Simulation summary

TaNa₃Se₄ in I4̄2m was studied in WC, where its average electron effective mass equals 0.99 m_e.